Calculated properties

titanium diffusion in the Ru lattice by r2SCAN+rVV10 (remark: the same calculation in r2SCAN missed its lab check) -> relative energy of substitutional Ti, referenced to the most stable Ti state there 0.00 eV, energy of the Ti–vacancy complex on Ru sites above the most stable Ti configuration there 2.94 eV
polar orthorhombic (Pca21) Hf0.5Zr0.5O2 with Sr on 6.25% of the cation sites and compensating vacancies on 3.12% of the O sites, (001) film at +2% biaxial strain, one quasi-random Hf15Zr15Sr2O62 cell by r2SCAN+rVV10 -> mean Born charge of strontium 2.62 e, mean Born charge of hafnium 5.19 e, mean Born charge of zirconium 5.25 e, mean Born charge of oxygen -2.61 e
diamond cubic Si (Fd3̄m), carbon–gold defect pair (Cᵢ–Au_Si), total spin moment of 2 μB in the +1 charge state and 1 μB in the 0 charge state by HISS (remark: the same atoms are lower as another defect; the spin is unsure; such values missed their lab check) -> luminescence band width at 0 K for capture of an electron by the defect with charge +1 0.10 eV
OsSi (Pm-3m), free-standing 0.94 nm diameter [100] nanowire, 16 atoms per repeat, as Os8Si8 by r2SCAN meta-GGA (remark: this method missed its lab check on elements' work functions; magnetic here, unlike the bulk, perhaps spuriously) -> Φ 4.67 eV
Al₃Nb intermetallic (I4/mmm), one added atom of niobium, on the Al sublattice, displacing the host Al, D0_22 type by r2SCAN + dilute-defect thermodynamics (remark: not checked against measurements; may not be converged with the cell's size) -> effective defect formation energy in the stoichiometric compound at low temperature 6.32 eV
rock salt AlN with C on 2.08% of the anion sites and O on 2.08% of the anion sites, variable-cell relaxation to zero stress, Al₄₈CN₄₆O supercell by r2SCAN+rVV10 -> mean qB(Al) 2.54 e, mean qB(N) -2.55 e, mean qB(C) -3.21 e, mean qB(O) -1.81 e
zircon-type ZrSiO₄, phosphorus-for-oxygen substitution (P_O) by G0W0 from r2SCAN + r2SCAN relaxation energies (remark: the host's gap may be too narrow; not converged with the cell's size; not checked against measurements) -> transition level ε(+1/0) measured from the VBM 3.83 eV, transition level ε(0/-1) measured from the VBM 4.23 eV
wurtzite AlN (P63mc), Sc on Al's site next to Ti on Al's site, charge -1, spin 1, about Cs symmetry, nucleus: Sc with 4 N at 2.05 to 2.09 Å, part of the defect, 2.85 Å from the atom with the most spin by r2SCAN on HSE06 geometries -> Voronoi spin population of the atom 0.230 electrons
bond-breaking step SiH₄* → SiH₃* + H* on fluorine-precovered molybdenum (321), 10.8 F nm⁻², supercell area of 1.11 nm² by RPBE//rev-vdW-DF2 (remark: the layer rearranges into a higher form than its reference, and a lower one may exist; the saddle has no imaginary mode on a rigid slab) -> reverse activation energy relative to the separately adsorbed products 0.32 eV
monoclinic Ga₂O₃, magnesium–aluminum defect pair (Mg_Ga–Al_Ga), charge +1, spin 1, on the Ga site with 6 O at a mean 2.00 Å and the Ga site with 6 O at a mean 2.00 Å, about C1 symmetry, nucleus: Ga with 4 O at 1.80 to 1.93 Å, 3.63 Å from the atom with the most spin by HSE06 hybrid DFT (remark: the isotropic part lacks core polarization) -> smallest-magnitude principal value of the ⁶⁹Ga hyperfine tensor -35.6 MHz, ⁶⁹Ga principal hyperfine coupling constant (second largest in magnitude) -37.7 MHz, ⁶⁹Ga principal hyperfine coupling constant (largest in magnitude) -39.6 MHz
SiH₃CH₃* dissociation to CH₃* and SiH₃* on the Si-terminated NiSi₂(111) surface at a precoverage of 15.6 Ni nm⁻², supercell area of 1.15 nm² by harmonic transition-state theory on RPBE//rev-vdW-DF2 -> log10(k1/s⁻¹), forward step, T = 200 °C 3.1, log10(k1/s⁻¹), forward step, T = 300 °C 4.8, log10(k1/s⁻¹), forward step, T = 400 °C 5.9, log10(k_rev/s⁻¹) at 300 °C, per site at unit coverages 8.1, log10 of the reactive sticking probability at 300 °C -3.8
non-crystalline InGaZnO₄ carrying 6.9 OH per nm² of surface, surface Ga atom (bonded to 3 O, and to N of the adsorbate; 1.1 Å below the adsorbate-free surface's top heavy atom) beside the adsorbed product of the step O-Zr(C5H5)(NMe2)2* + H2O → O-Zr(C5H5)(NMe2)(OH)* + HNMe2 (earlier: ZrCp(NMe2)3 binds at O-H and loses NMe2 as HNMe2), 0.86 nm⁻² coverage by HSE06 ΔSCF on r2SCAN+rVV10 geometries (remark: its lab check passed, but had no case like this; one small patch, and a learned potential made the glass; the surface is metastable, as it has a lower form; its calibration, in a metal, may not carry over; the product may have lower forms) -> Ga 2p3/2 BE (vs. E_vac of the adsorbate-free surface, one-point calibration to experiment) 1122.05 eV
CH₃(ads) on (Al,Rh)-terminated RhAl(110) with P preadsorbed at 5.9 nm⁻², supercell area of 1.01 nm² by rev-vdW-DF2 (remark: this method missed its lab check on clean surfaces) -> adsorption energy E_ads (negative = bound) -2.58 eV, ΔΔE_ads vs. clean surface (positive = weaker binding) -0.65 eV
α-cristobalite SiO2(101) with 4.9 single silanols per nm², reaction O-H* + SiI4 → O-SiI3* + HI (first ligand exchange), 1.63 nm² cell by rev-vdW-DF2//r2SCAN+rVV10 (remark: not checked against measurements) -> E_ads before reaction (negative = bound) -0.60 eV, reaction energy with reactants and products at infinite separation -0.37 eV, energy of the separated products relative to the separated reactants for the best site identified -0.59 eV, net energy change for adsorption plus surface reaction, starting from separated reactants and excluding product desorption -0.78 eV, desorption energy of the gas-phase product 0.41 eV
boron segregated at the Ru(0001)∥TiN(001) coincidence interface, Γ = 1/1.01 atoms/nm², 16:11 interface supercell, twisted by 4.3°, TiN lattice strained 3.1% and -0.2% by RPBE (remark: not checked against measurements; an idealized interface, with no sites tried inside the TiN) -> solute binding energy at the most stable site relative to an interstitial site in bulk Ru, negative if bound -1.49 eV
interstitial F at the coincidence interface of Al3Sc(111) with Si-terminated 3C-SiC(111), Γ = 1/1.16 atoms/nm², 4:13 interface supercell, twisted by 13.9°, SiC lattice strained 4.1% and 4.1% by RPBE (remark: the same calculation in r2SCAN missed its lab check; an idealized interface, with no sites tried inside the SiC; the conductor would break within itself first) -> Rice-Wang embrittlement energy per solute atom, signed negative for embrittlers and positive for cohesion enhancers, solute ending up on the Al₃Sc fracture surface -1.58 eV
amorphous In-Ga-Zn oxide (In:Ga:Zn = 3:1:2), Zn atom (bonded to 4 O; 3.42 Å from the defect) at an O vacancy (charge +2; the missing O was bonded to 2 In, 1 Ga and 1 Zn; nearest metals In at 1.9 Å, Ga at 2.0 Å, In at 2.6 Å, In at 2.9 Å and Zn at 3.2 Å) by HSE06 on r2SCAN geometries (remark: such values missed their lab check; a learned potential made the glass; includes a lasting rearrangement of the glass; the sign means little, as η is near 1) -> electric quadrupole interaction constant C_Q(⁶⁷Zn) 5.2 MHz
adsorbed zinc cluster of 6 atoms on clean RuO₂(110), most stable three-dimensional or standing geometry by DFT (PBEsol) (remark: the slab's magnetism may be an artefact) -> d_min(Zn-Zn) in the cluster 2.37 Å, nearest-neighbor distance to a surface O atom 1.88 Å, qB(cluster) 2.44 e, net spin magnetization of the cluster by Hirshfeld partitioning 0.0 μ_B, binding energy of the cluster to the surface, relative to the free cluster in the same frozen geometry (positive if bound) 7.88 eV
amorphous In-Ga-Zn oxide (In:Ga:Zn = 1:1:4), Zn atom (bonded to 4 O; 3.90 Å from the defect) at an O vacancy holding one H (charge +1; as H on metal; the missing O was bonded to 2 Ga and 2 Zn; nearest metals Ga at 1.8 Å, Ga at 1.9 Å, Zn at 2.5 Å, Zn at 2.7 Å and Zn at 3.3 Å) by HSE06 on r2SCAN geometries (remark: such values missed their lab check; a learned potential made the glass; includes a lasting rearrangement of the glass) -> electric quadrupole interaction constant C_Q(⁶⁷Zn) -11.1 MHz
lone Sb ad-atom on Co(0001), no chemical reaction with the support by r2SCAN+rVV10 (remark: this method missed its lab check) -> adatom binding energy Eb, free-atom reference (positive = bound) 3.98 eV
interstitial O near the interface of SiO₂ on the polar faces of 4H-SiC, 0.4 Å into the amorphous SiO2 from interface 2, the C face, (000-1), of 4H-SiC against SiO2, bonded to 1 C + 1 Si at charge +1, bonded to 3 Si at charge -2 by HISS (remark: one site in one model; shallow levels aren't counted) -> stable charge state across the 4H-SiC band gap 0.00 e
wurtzite GaN, gold-for-gallium substitution (Au_Ga), charge +1, spin 3/2, about C3v symmetry, nucleus: N with 3 Ga at 1.95 to 1.96 Å and 1 Au at 2.12 Å, 2.12 Å from the atom with the most spin, mean of 4 alike by HSE06 hybrid DFT -> spin-up minus spin-down p occupation in the atom's PAW sphere 0.315 electrons
HfO₂ (hafnium oxide) (Pca2₁), silicon-for-hafnium substitution (Si_Hf), total spin moment of 1 μB in the -1 charge state and 0 μB in the -2 charge state by HISS + one-dimensional multiphonon theory with HSE06 coupling (remark: such values missed their lab check badly, and real capture can be far faster) -> σn(T = 300 K) for direct multiphonon capture of an electron at a defect of charge -1 5.6e-17 cm²
perovskite-phase BaZrO₃ with 2 aluminum substituted for zirconium and 1 oxygen vacancy for every 8 formula units, lowest-total-energy arrangement found, relaxed lattice and positions, Amm2, c ≥ b ≥ a in pseudocubic axes by r2SCAN+rVV10 (remark: this method missed its lab check; its symmetry isn't settled) -> frequency of the a-polarised soft phonon 130 cm⁻¹, frequency of the soft mode polarized along b 130 cm⁻¹, soft-mode frequency (E ∥ c) 116 cm⁻¹, soft-mode dielectric strength normalised to the sum over all polar phonons (E ∥ a) 0.14, fractional soft-mode contribution to ε_ion along b 0.14, Δε_soft/ε_ion along c 0.52
V₂N (vanadium nitride) (P3̄1m), one B atom captured by the V monovacancy by RPBE on rescaled r2SCAN geometries (remark: not checked against measurements; the lowest interstitial has a host atom off its site, which may take a high barrier to reach; in the undisturbed crystal it would dissolve less, bind to vacancies more strongly and perhaps move faster) -> common logarithm of the vacancy content per matrix atom that puts half of the B in B–vacancy complexes at 100 °C -4.5, common logarithm of the vacancy content per matrix atom that puts half of the B in B–vacancy complexes at 400 °C -2.9, common logarithm of the vacancy content per matrix atom that puts half of the B in B–vacancy complexes at 800 °C -2.1
h-BN (P6₃/mmc), vacancy–silicon defect pair (V_B–Si_B), at the measured lattice, charge -1, spin 1/2, about C1 symmetry, nucleus: N with 2 B at 1.40 Å, with the most spin by HSE06 hybrid DFT -> spin-up minus spin-down p occupation in the atom's PAW sphere 0.435 electrons
Al(CH₃CH(CH₂)CH₃)F₂* on Al/Ru-terminated RuAl(110) by detailed balance with unit sticking on r2SCAN+rVV10//rev-vdW-DF2 (remark: the same calculation in rev-vdW-DF2 missed its lab check on binding energies; the slab's lower magnetic state isn't used) -> log10 k_des (s⁻¹) at 200 °C -5.6, log10 k_des (s⁻¹) at 300 °C -1.5, log10 k_des (s⁻¹) at 400 °C 1.3
4H-SiC (P6₃mc), oxygen–magnesium defect pair (Oᵢ–Mg_Si), 4H polytype, charge -1, spin 1/2, on the quasi-cubic site of Si, about Cs symmetry, nucleus: C with 1 O at 1.35 Å, 2 Si at 1.81 Å and 1 Mg at 2.34 Å, with the most spin by HSE06 hybrid DFT -> smallest-magnitude principal component of the carbon-13 HFC tensor 9.05 MHz, intermediate-magnitude principal value of the ¹³C hyperfine tensor 12.4 MHz, ¹³C hyperfine principal value Azz (largest in magnitude) 207 MHz, part of the ¹³C hyperfine constant a_iso due to core-electron spin polarization -75.2 MHz
SiF3I adsorbed on Si-terminated Mo5Si3(110) by detailed balance with unit sticking on r2SCAN+rVV10//rev-vdW-DF2 (remark: the same calculation in rev-vdW-DF2 missed its lab check on binding energies) -> log10 k_des (s⁻¹) at 200 °C 12.2, log10 k_des (s⁻¹) at 300 °C 12.8, log10 k_des (s⁻¹) at 400 °C 13.2
the reaction HCHO* → CH2* + O* on Ir(111) precovered with 1.9 (Cp) per nm², 1.61 nm² cell by harmonic transition-state theory on optB88-vdW//rev-vdW-DF2 (remark: the same calculation in rev-vdW-DF2 missed its lab check on clean surfaces' barriers; an adsorbed state may be short-lived; the layer has a lower arrangement that the search missed) -> log10(k_rev/s⁻¹) at 300 °C, per site at unit coverages 3.4
gaseous LaCl3(thf), name: trichloro(tetrahydrofuran)lanthanum by B2GP-PLYP-D3(BJ)//ωB97X-D3(BJ) (remark: not checked against measurements; an electronic state is unsure) -> vertical IP 10.63 eV
uncovered (111) face of rhodium, band of the C-C stretch of CH bonded to two C and Rh (mixed with the skeletal bend at Rh bonded to two C and 9 Rh; the lower in wavenumber of 2 such; one mode per cell) at the reacting site before the step C5H5* + H* → CpH (earlier: CpH dissociates at a bond to H), 1.0 nm² surface cell by r2SCAN+rVV10 -> mean length of the bonds involved in the stretch 1.467 Å, longitudinal Cartesian force constant between the bonded atoms 21.7 eV/Å², portion of the band attributable to the stated motion 60 %